Calculated properties

formula & system & theory & remark & ΔS$_{rxn}$ at 298 K and 1 bar [J/(mol K)] & ZPE contribution to the enthalpy of reaction [kJ mol⁻¹] \\
\hline
gas-phase reaction RuCp2 + SiH(NH2)3 → RuHCp + Si(NH2)3(cyclo[CHCHCHCHCH]) & second reactant: a molecular model of a hydride on nitride; surface modeled: silicon nitride & ωB97X-D3(BJ) & - & 60.0 & -11.4 \\
ligand-exchange pathway from WCl$_{5}$ + Zn(C$_{2}$H$_{5}$)$_{2}$ to W(C$_{2}$H$_{5}$)Cl$_{4}$ + Zn(C$_{2}$H$_{5}$)Cl in the gas phase & - & ωB97X-D3(BJ) & - & 0.8 & 3.4 \\
gas-phase reaction SiHCl$_{3}$ + HN(CH$_{3}$)$_{2}$ → SiHCl$_{2}$N(CH$_{3}$)$_{2}$ + HCl & - & ωB97X-D3(BJ) & - & -9.0 & -11.4 \\
gas-phase reaction Si(CH3)3(NHSi(CH3)3) + cyclo[OSiH2OSiH2OSiH2OSiH2] → Si(CH3)3(NHSiH2OSiH2OSiH2OSiH2OSi(CH3)3) & second reactant: a molecular model of a siloxane ring of four Si; surface modeled: silica & ωB97X-D3(BJ) & - & -171.6 & 4.0 \\
gas-phase reaction Rh(CH$_{2}$CHCH$_{2}$)(CO)$_{2}$ + HCOOH → Rh(HCOO)(CO)$_{2}$ + CH$_{3}$CHCH$_{2}$ & - & ωB97X-D3(BJ) & - & 3.7 & -0.9 \\
ligand-exchange pathway from MoF₆ + AlCl₃ to MoClF₅ + AlCl₂F in the gas phase & - & ωB97X-D3(BJ) & - & 22.8 & -0.4 \\
gas-phase silylation Ir(acac)(cod) + Si2H6 → Ir(SiH3)(cod) + SiH3OC(CH3)(CHC(CH3)(O)) & acac: acetylacetonate, cod: 1,5-cyclooctadiene & ωB97X-D3(BJ) & - & 43.4 & 0.0 \\
the gas-phase ligand exchange MoF6 + TiCl4 → MoClF5 + TiCl3F & - & ωB97X-D3(BJ) & - & 26.3 & -0.5 \\
gas-phase silylation reaction TiCl$_{4}$ + SiH$_{2}$Cl$_{2}$ → Ti(SiHCl$_{2}$)Cl$_{3}$ + HCl & - & ωB97X-D3(BJ) & - & 1.4 & -6.8 \\
ligand-exchange pathway from TaBr$_{5}$ + BH$_{3}$ to TaHBr$_{4}$ + BH$_{2}$Br in the gas phase & - & ωB97X-D3(BJ) & - & 29.3 & 3.7 \\
formation of WOCl$_{3}$ and SiCl$_{4}$ from WOCl$_{4}$ and SiCl$_{3}$ via gas-phase abstraction & - & ωB97X-D3(BJ) & - & 8.1 & 0.5 \\
gas-phase reaction SiCl(CH3)3 + C6H5OH → Si(CH3)3(OC6H5) + HCl & second reactant: a molecular model of a phenolic hydroxyl; surface modeled: an oxidised carbon mask, or a resist & ωB97X-D3(BJ) & - & -26.5 & -11.0 \\
ligand-exchange pathway from ScCl$_{3}$ + AlI$_{3}$ to ScCl$_{2}$I + AlClI$_{2}$ in the gas phase & - & ωB97X-D3(BJ) & - & 18.7 & 0.4 \\
the gas-phase reaction HfCl4 + cyclo[NHSiH2NHSiH2] → Hf(NHSiH2NHSiH2Cl)Cl3 & second reactant: a molecular model of a silazane ring of two Si; surface modeled: silicon nitride & ωB97X-D3(BJ) & the new group bends back onto the metal, which a surface may not allow; a structure keeps a stray imaginary mode & -157.4 & 8.3 \\
ligand-exchange pathway from RhCl₃ + Zn(C₂H₅)₂ to Rh(C₂H₅)Cl₂ + Zn(C₂H₅)Cl in the gas phase & - & ωB97X-D3(BJ) & a ground state's spin is unsure & -12.2 & 3.2 \\
the gas-phase ligand exchange MoO2Br2 + AlI3 → MoO2BrI + AlBrI2 & - & ωB97X-D3(BJ) & - & 15.5 & 0.0 \\